DFT results

With GW (G0W0 from r2SCAN), we obtain for wurtzite AlN (P63mc) a calculated band gap of 6.4 eV. Experiment gives AlN (P63mc) a band gap of 6.2 eV (adamantine, 300 K). Calculations on Hf<sub>3</sub>SnO<sub>8</sub> (hafnium tin oxide) (I-42m, #121) with G0W0 with spin-orbit coupling yield a calculated band gap of 5.9 eV. With r²SCAN, we obtain for CaMn2Bi2 (P-3m1) a calculated band gap of 0.5 eV. Calculations on Zn<sub>8</sub>Ti<sub>6</sub>GeOsN<sub>16</sub> (P1, #1) (non-spin-polarized) with r2SCANh yield a calculated band gap of 1.2 eV. Calculations on NaAuTe (sodium gold telluride) (P6<sub>3</sub>/mmc, #194) with r²SCAN yield a calculated band gap of 0.0 eV. Calculations on Y<sub>17</sub>Zr<sub>6</sub>VO<sub>36</sub> (yttrium zirconium vanadium oxide) (P1, #1) with HSE06 yield a calculated band gap of 1.4 eV. Calculations on Th<sub>2</sub>Co<sub>2</sub>Tl intermetallic (Cmmm, #65) with r2SCAN+rVV10 yield a calculated band gap of 0.0 eV. Calculations on Nd<sub>4</sub>CuTe<sub>3</sub> (neodymium copper telluride) (Cmmm, #65) with HSE06 (remark: 4f levels left out) yield a calculated band gap of 0.0 eV.